Computed values

r²SCAN+rVV10 run on HfO2 (amorphous, 6.7 surface F per nm²), tricarbonyl(trimethylenemethane)ruthenium adsorbed on a full inhibitor layer of butanethiol (bound by BuSH + F* → C4H9S* + HF; 4.2 per nm²), less one molecule per cell,, 1.19 nm² surface unit cell (remark: one patch of a glass that a learned potential made; the slab has a lower form) finished: closest O···Hf contact, O of the molecule to Hf of the surface = 3.16 Å, height of the precursor Ru atom above the topmost heavy atom of the undisturbed layer = -0.8 Å, Bader net charge of the adsorbate = -0.01 e